## Sr3ZnRhO6 (R-3c), (01-12) surface, ending in O over Sr
DFT-r2SCAN results
work function: 4.67 eV